Formula & Space group & System & Method & Remark & Result \\
\hline
non-crystalline InGaZnO$_4$ & - & O atom (bonded to 2 In and 1 Ga; 3.66 Å from the defect) at an O vacancy (charge +2; the missing O was bonded to 1 In, 1 Ga and 1 Zn; nearest metals In at 1.7 Å, Zn at 2.1 Å, Zn at 3.0 Å, Ga at 3.1 Å and Ga at 3.4 Å) & LAK on r2SCAN geometries & such values missed their lab check; a learned potential made the glass; includes a lasting rearrangement of the glass & ¹⁷O C_Q 4.98 MHz \\
reaction Al(iPr-amd)(CH3)* → Al(iPr-amd)* + CH3* on Cu(111) & - & iPr-amd: N,N'-diisopropylacetamidinate & r2SCAN+rVV10//rev-vdW-DF2 & the same calculation in rev-vdW-DF2 missed its lab check & reaction barrier measured from the adsorbed reactant 0.60 eV \\
porous organosilicate glass (SiCOH) with a CH3:Si ratio of 2:3 (Si$_{27}$C$_{18}$O$_{45}$H$_{54}$ model) & - & reaction Si-O + NH3 → Si-NH2 + H-O of one molecule with one Si-O bond, one typical bond, r = 1.62 Å, θ(Si–O–Si) = 141°, nearest neighbors of attacked Si: 3 O and 1 C, of leaving O: 2 Si & r2SCAN+rVV10 & this method missed its lab check on reaction energies; the glass is a bond-switching model & G(products) − G(reactants) at 25 °C with each gas at 1 bar 1.11 eV; G(products) − G(reactants) at 400 °C with each gas at 1 bar 1.69 eV; G(products) − G(reactants) at 900 °C with each gas at 1 bar 2.42 eV \\
LuIr$_3$B$_2$ & P6/mmm & - & r²SCAN & not checked against measurements; the lattice has imaginary phonons at 295 K in one or more functionals & B p-orbital share of the PDOS at E$_F$ 15 % \\
one Sb atom filling a single Zr vacancy 4.6 Å beneath the Si-terminated (021) facet of ZrSi$_2$ & - & axes c < a < b & r2SCAN+rVV10 on rescaled rev-vdW-DF2 geometries & the same calculation in rev-vdW-DF2 missed its lab check on pure metals; metastable, as a structure with a displaced host atom lies lower & substitution energy of Sb for Zr (Sb referenced to gas-phase SbH$_3$ minus 3/2 H$_2$, Zr to solid Zr) 3.92 eV \\
HfO$_2$ (Pca2₁) & - & stress-free, uniform polarization reversal through the tetragonal structure & LDA & - & spontaneous polarisation along c, taken as half the switched charge 56.9 μC/cm2 \\
3C-SiC & - & $\mathrm{Sb_{C}}$ center, 1E20 defects/cc, defect charge +1, free-carrier scattering off & HSE06 (partly with r2SCAN force constants) + T-matrix and Boltzmann transport & the same calculation in r2SCAN missed its lab check on dopants that give free carriers; the defect's scattering is probably a little low & average rate of phonon scattering by defects at 2 THz 1.8 ns⁻¹; average rate of phonon scattering by defects at 3 THz 24 ns⁻¹; average rate of phonon scattering by defects at 4 THz 640 ns⁻¹; average rate of phonon scattering by defects at 6 THz 84 ns⁻¹; average rate of phonon scattering by defects at 8 THz 120 ns⁻¹; average rate of phonon scattering by defects at 12 THz 110 ns⁻¹ \\
gaseous CoOBr & - & name: bromooxocobalt & ωB97M-V//ωB97X-D3(BJ) & - & spin multiplicity of the lowest electronic state 5 \\
amorphous SiO2 with 4.1 Si-CH3 per nm² & - & etch step (*O)3Si(CH3) + H2O(g) → (*O)3Si(OH) + CH4(g) (H2O replacing CH3), at the Si that starts bonded to O at 1.62, O at 1.64, O at 1.67 and C at 1.85 Å, whose 1.85 Å bond breaks, 1.45 nm² cell & transition-state theory on RPBE//r2SCAN+rVV10 & r2SCAN+rVV10 missed its lab check on barriers; may include the release of crowding strain; one patch of a glass that a learned potential made; one site of one small amorphous model & decadic logarithm of the barrier-crossing frequency per vacant site in s⁻¹ from the gas at 1 Torr and 25 °C -32.9; decadic logarithm of the barrier-crossing frequency per vacant site in s⁻¹ from the gas at 1 Torr and 250 °C -18.0; decadic logarithm of the barrier-crossing frequency per vacant site in s⁻¹ from the gas at 1 Torr and 600 °C -9.9 \\
gaseous NH2F⁻ & - & doublet, in loosely held pieces, anion of: fluoroamine & ωB97X-D3(BJ) & - & minimum N-H distance 1.029 Å; N–F separation 2.639 Å \\
GaN (wurtzite), In content 16.7% of cation sites & - & (0001) growth plane, +3% biaxial strain, disorder represented by a single quasi-random Ga$_{40}$In$_8$N$_{48}$ supercell & r²SCAN & not checked against measurements & thickness coupling coefficient kt² 4.6 % \\
Co(CO)(NO) adsorbed on the Co/Si termination of CoSi(100) & - & - & optB88-vdW//rev-vdW-DF2 & the same calculation in rev-vdW-DF2 missed its lab check & formation energy E$_f$ with respect to solid cobalt and gaseous CH$_4$, H$_2$O, NH$_3$ and H$_2$ 2.62 eV \\
the gas-phase reaction cyclo[C(CH3)(SiI3)CHCHCHCH] → cyclo[C(CH3)(SiI2)CHCHCHCH] + I & - & - & a collision-limit estimate on r2SCAN-D4//PBE0-D3(BJ) with Lindemann falloff & not checked against measurements & upper-limit log10 k (k in s⁻¹) at 300 °C with 100 Pa of N$_2$ as bath gas -7.2 \\
AlN & - & $\mathrm{B_{Al}}$–$\mathrm{Va_{Al}}$ pair, charge -2, spin 1/2, about C1 symmetry, nucleus: N with 1 B at 1.68 Å and 3 Al at 1.92 to 1.94 Å, 2.5 Å from the atom with the most spin & HSE06 & - & ¹⁴N isotropic hyperfine coupling constant 16.8 MHz; nitrogen-14 anisotropic hyperfine parameter (A∥ − a)/2 4.03 MHz; ¹⁴N quadrupole coupling constant e²qQ/h 1.49 MHz; quadrupolar asymmetry parameter η$_Q$ 0.16; atomic spin population (Voronoi partitioning) 0.074 electrons; s-orbital spin population in the atom's PAW sphere 0.007 electrons \\
cyclo[C(CHCH$_2$)CHCHCHCH](ads) → cyclo[C(CCH$_2$)CHCHCHCH](ads) + H(ads) on the mixed Ru/Si-terminated (110) surface of CsCl-structured RuSi & - & - & optB88-vdW//rev-vdW-DF2 & not checked against measurements & reaction energy for separately adsorbed reactants and products 0.56 eV \\
free pair of neutral gallium and barium atoms & - & lowest electronic state found, classical scattering, repulsive part of the potential, vs. center-of-mass energy & scalar-relativistic Hartree-Fock & not checked against measurements & σ$_{MT}$(E = 100 eV) 5.06 Å²; σ$_{MT}$(E = 300 eV) 3.05 Å²; σ$_{MT}$(E = 1000 eV) 1.68 Å²; σ$_{MT}$(E = 3000 eV) 0.884 Å² \\
nitrided SiO$_2$/4H-SiC(11-20) & - & Si atom (bonded to 4 O at 1.58 to 1.61 Å; 2.0 Å into the amorphous SiO2 from the interface) in a stack & HSE06 ΔSCF & atoms' shifts narrowly missed their lab check; one small model of the interface; the frozen core made Si's shifts 12% too large in test molecules; includes this model's interface dipole & E$_B$ − ⟨E$_B$⟩ for Si 2p (average taken inside the 4H-SiC) 2.23 eV \\
AlN (wurtzite), Sc content 25% of cation sites & - & (0001) growth plane, +3% biaxial strain, disorder represented by a single quasi-random Al$_{36}$Sc$_{12}$N$_{48}$ supercell & r²SCAN & not checked against measurements & static relative permittivity ε$_r$ normal to c at constant strain 9.61; clamped static relative permittivity along the c axis 14.21 \\
surface reaction Ti(C$_2$H$_5$)(CH$_3$)Cl$_2$* → Ti(C$_2$H$_4$)(CH$_3$)Cl$_2$* + H* on the Al-terminated γ-TiAl(110) surface & - & - & optB88-vdW//rev-vdW-DF2 & this method puts whole depositions too far uphill & reaction energy for separately adsorbed reactants and products 0.08 eV \\
the reaction CHCHCHCHC* → CCHCHCHC* + H* on Ru(10-15) & - & - & rev-vdW-DF2 & - & transition-state C–H bond length for the bond being broken 1.50 Å; magnitude of the imaginary vibrational wavenumber at the saddle point, slab kept rigid 694 cm⁻¹; Q$_{ads}$^TS (Bader, net) -1.17 e \\
(110) face of tantalum with one zinc atom incorporated substitutionally in its first atomic layer & - & - & rev-vdW-DF2 & - & h_Zn above the clean-surface top atomic plane 0.01 Å; distance of Zn from the ideal lattice position 0.01 Å; Zn–Ta NN distance 2.80 Å; Bader effective charge of Zn -0.46 e; maximum host-atom displacement 0.08 Å \\
the reactant complex of the gas-phase reaction HfI4 + SiF(OH)(OSiH3)2 → Hf(OSiF(OSiH3)2)I3 + HI & - & singlet; second reactant: a molecular model of a silanol beside a fluoride; surface modeled: silica & ωB97X-D3(BJ) & - & d(H–I) for the bond formed by the reaction 2.72 Å; H-I Mayer bond order (bond formed by the reaction) 0.05 \\
bare Si(100), with buckled dimers (p(2×2)) & - & surface Si atom (bonded to 3 Si, and to O of the adsorbate; 0.3 Å below the adsorbate-free surface's top heavy atom) beside reacted SiMe3(OH) (split into C3H9Si (on Si) and OH (on Si)), coverage 0.85 per nm² & HSE06 ΔSCF on r2SCAN+rVV10 geometries & its lab check passed, but had no case like this; other products may be lower & E$_B$(Si 2p3/2) (adsorbate-free surface E$_{vac}$ = 0, calibrated to one experimental line) 105.04 eV; Si 2p3/2 chemical shift referenced to the substrate's own Si 2p3/2 line 0.74 eV \\
Al(CH$_3$)$_3$(ads) on CH$_3$-precovered Rh(111) with a CH$_3$ areal density of 3.0 × 10^14 cm⁻² & - & A = 1.01 nm² & optB88-vdW//rev-vdW-DF2 & the same calculation in rev-vdW-DF2 missed its lab check on clean surfaces; the search may have missed a lower arrangement of the layer & energy of adsorption (negative = exothermic) -2.31 eV; adsorption energy difference from the bare surface (positive if weaker) -0.15 eV \\
Ru/o-Hf$_{0.5}$Zr$_{0.5}$O$_2$/Ru stack in short circuit ((111)-oriented Pca2_1 film, (0001)-oriented metal) & - & 6 cation planes thick, ordered alloy, hcp Ru strained to fit the film, abrupt single-domain model, polarization counted from cubic fluorite, with 1/2 H added for each outermost cation at its top interface, polarized away from the top interface, at the interface that the polarization points away from & r2SCAN+rVV10 & not checked against measurements & distance between the film's outermost cation plane and the first electrode plane 3.03 Å; buckling Δz of the first electrode plane 0.15 Å; areal Bader charge density of the nearer half of the electrode 2.35 e/nm²; avg. Bader charge, outermost film H -0.30 e; avg. Bader charge, outermost film O -1.24 e; max. height of film H above the film's terminating cation layer 1.62 Å \\
bare Mo(110) surface & - & surface Mo atom (bonded to H and 10 Mo, and to S of the adsorbate; 0.1 Å above the adsorbate-free surface's top heavy atom) beside the adsorbed product of the step EtSH → SEt* + H* (EtSH dissociates at a bond to H), θ = 0.89 nm⁻² & PBEsol ΔSCF on r2SCAN+rVV10 geometries & its lab check passed, but had no case like this; the product may have lower forms & E$_B$(Mo 3d5/2) (E$_F$ = 0, calibrated to one experimental line) 227.80 eV; Mo 3d5/2 chemical shift referenced to the substrate's own Mo 3d5/2 line -0.10 eV \\
amorphous Al$_2$O$_3$ surface with an OH density of 7.2 nm⁻² & - & reaction O-H* + MoF6 → O-MoF5* + HF at a full inhibitor layer of butylphosphonic acid (bound by BuPO3H2 + OH* → PC4H10O3* + H2O; 5.4 per nm²), less one molecule per cell,, lateral cell area 1.11 nm², under 10 Pa of gas & transition-state theory on HSE06-D3(BJ)//r2SCAN+rVV10 & not checked against measurements; one patch of a glass that a learned potential made; the reference layer relaxed to a lower form; the slab has a lower form; with estimated vibrations & common logarithm of the net per-site reaction rate in s⁻¹ at 250 °C, competition from other reactions ignored -5.8; common logarithm of the net per-site reaction rate in s⁻¹ at 400 °C, competition from other reactions ignored -4.9; common logarithm of the net per-site reaction rate in s⁻¹ at 550 °C, competition from other reactions ignored -4.3 \\
second transition structure in the reaction where the HF$_2$⁻ anion cleaves the Si–N bond of Si(NH$_2$)$_3$–N(SiH$_3$)$_2$ (a molecular model of silicon nitride) in water & - & 3 further explicit waters, etchant at 1 mol/L, associative path; at this point: Si-N breaks and H transfer & ωB97M-V/SMD//B3LYP-D4 & - & Si–N(leaving group) Wiberg bond index 0.05; IAO-derived charge of the silicon center 1.89 e; partial charge on the leaving nitrogen from intrinsic atomic orbital analysis -1.39 e \\
amorphous Al$_2$O$_3$ on the (001) surface of bixbyite In$_2$O$_3$ & - & added F atom (bonded to 1 Al at 1.74 Å; 1.5 Å into the amorphous Al2O3 from the interface) at an O vacancy with added 2 F (charge 0; 0.8 Å into the amorphous Al2O3 from the interface) in a stack & r2SCAN ΔSCF on HSE06 geometries & atoms' shifts narrowly missed their lab check; one small model of the interface; includes a wider rearrangement of the stack & core-level F 1s binding energy (from the valence band maximum of bixbyite In2O3, calibrated to one measured line) 682.93 eV \\
surface reaction WO(ads) → W(ads) + O(ads) on W(110) & - & - & r2SCAN+rVV10//rev-vdW-DF2 & the same calculation in rev-vdW-DF2 missed its lab check & reaction barrier measured from the adsorbed reactant 0.72 eV \\
β-Si3N4(0001) with 6.0 OH and 6.0 NH per nm² & - & HfCl4 adsorbed on a full inhibitor layer of bis(dimethylamino)dimethylsilane (bound by SiMe2(NMe2)2 + H* → SiC4H12N* + C2H7N; 2.0 per nm²), 1.50 nm² cell & optB88-vdW//r2SCAN+rVV10 & not checked against measurements; the slab has a lower form & non-dissociative adsorption energy (negative if bound) -0.87 eV \\
ZrN & Fm-3m & freestanding nanowire (growth direction [100], diameter 0.78 nm), longitudinal transport at 300 K, one 18-atom Zr$_9$N$_9$ unit per period, from projections onto atom-centered spheres & r²SCAN & - & ballistic conductance projected onto the under-coordinated atoms, normalised to the total 85.0 % \\